Calculations on rhombohedral Cd<sub>3</sub>Hg<sub>2</sub>S<sub>4</sub>Se in R3m with r²SCAN yield a m<sub>e</sub>* of 0.07 m_e. Calculations on hexagonal platinum monoboride (PtB) in P6<sub>3</sub>/mmc with r²SCAN yield a lowest ω<sub>opt</sub>(Γ) (< 0 if imaginary) of 99.11 1/cm. Calculations on tetragonal K<sub>2</sub>CdSnS<sub>4</sub> in I-4 with r²SCAN+D3(BJ)-ATM yield a static relative permittivity of 11. Calculations on NaSnIrH6 in P3m1 with PBEsol (remark: doubtful: two programs disagree under PBEsol) yield a birefringence (n<sub>e</sub> − n<sub>o</sub>) of -0.296. With WC, we obtain for cubic barium peroxide (BaO<sub>2</sub>) in Fm-3m (remark: doubtful: a missing or small moment may come from starting with too little spin, or none) a near-Fermi-level density of states (DOS, window half-width ≈ 0.2 eV) of 2.874 states/eV per atom and an average Fermi velocity of 1.262 10⁵ m/s. With optB86b-vdW, we obtain for orthorhombic Ga<sub>3</sub>AlPAs<sub>3</sub> in Pmm2 (biaxial ε<sub>∥</sub> = -3%, (001) plane) an atomic volume of 22 Å^3/atom. Calculations on PtPd2In3 in P4/mmm with PBEsol yield an elastic stiffness constant C<sub>33</sub> of 162.3 GPa, an elastic stiffness constant C<sub>44</sub> of 50.53 GPa, an orientationally averaged unscreened plasma frequency of 7.145 eV, an unscreened plasma energy in the basal plane of 7.334 eV, a c-axis Drude plasma frequency of 6.752 eV and a product of resistivity and electron mean free path, averaged over directions of 9.727 10⁻¹⁶ Ω m². Calculations on Ba2ZrPbO6 in Fm-3m (+1% uniaxial strain along [111], other dimensions held) with HSE06+BSE yield a refractive index n at 589 nm with electron-hole interaction of 2.239. With r²SCAN+D3(BJ), we obtain for montroydite (mercuric oxide) (biaxial ε<sub>∥</sub> = -2%, (001) plane) (remark: without LO-TO splitting) a highest optical phonon frequency at Γ of 583 1/cm. With PET-OMat-S (machine-learned potential), we obtain for trigonal Ca<sub>2</sub>CdZn<sub>3</sub>Te<sub>6</sub> in P3m1 an atomic volume of 35 Å^3/atom. With MACE-MPA-0 (machine-learned potential), we obtain for tetragonal Hf<sub>2</sub>RhAg<sub>3</sub> in P4mm an atomic volume of 18 Å^3/atom. With vdW-DF3-opt2, we obtain for trigonal Ta<sub>2</sub>W<sub>3</sub>C<sub>2</sub>N<sub>3</sub> in P3m1 an E<sub>f</sub> of -0.6 eV/atom.